Computed values

A15 Mo$_{3}$Ir(1 1 1) surface
functional: LDA
surface energy: 3.36 J/m2

Mg3CrO6 (R-3)
functional: r²SCAN
volume: 10.1 Å³/atom

Y$_{5}$Ti$_{3}$N$_{8}$ (No. 166)
functional: r²SCAN
volume: 12.4 Å³/atom

La$_{3}$Ge (No. 86)
functional: PBEsol
volume: 29.7 Å³/atom

Ge$_{3}$Te$_{4}$ (No. 166)
functional: rev-vdW-DF2
volume: 27.6 Å³/atom

In$_{2}$V$_{2}$O$_{7}$ (No. 227)
functional: r2SCAN+U
bulk modulus: 216 GPa

MoMnAs$_{2}$ (No. 31)
functional: r²SCAN
formation energy: -0.34 eV/atom

V$_{8}$MoTc$_{2}$(1 1 0) surface (No. 12)
functional: r²SCAN
work function: 4.04 eV

TlCu(CO$_{3}$)(OH) (No. 176)
functional: r2SCAN+U
formation energy: -1.20 eV/atom

Mn$_{2}$Se$_{3}$ (No. 12)
functional: PBEsol+DMFT at 600 K with a fixed double counting, paramagnetic
paramagnet's gap by DMFT: 0.0 eV
largest instantaneous local moment along one axis by DMFT: 4.10 μB
paramagnet's largest lasting local moment along one axis by DMFT: 3.99 μB

Rb2SiS3 (C2/m)
functional: derived from r2SCAN and from AFQMC on cohesion (with the RPA's size correction)
cohesive energy by AFQMC per volume: 0.1297 eV/Å³

VB2O4 (C2/c)
functional: r2SCAN+U
volume: 8.0 Å³/atom